DFT results

orthorhombic Y$_{2}$CoIrZn (space group Imm2, no. 44) | r²SCAN | energy of formation -0.53 eV/atom
tetragonal Sr$_{2}$NiIr$_{3}$Sn$_{4}$ (space group P$\bar{4}$m2, no. 115) | r²SCAN | absorption of a small sphere in water (400 to 700 nm) 27 μm²/μm³ | absorption of a small sphere in water (700 to 1350 nm) 5.8 μm²/μm³
monoclinic BaSn(OH)$_{6}$ (space group P2$_{1}$/c, no. 14) | r²SCAN | distance to the next valence band 0.00 eV
monoclinic Nb$_{2}$W$_{3}$B$_{2}$ (space group C2/m, no. 12) | r²SCAN | mean interband ε2 from 800 to 2500 nm 45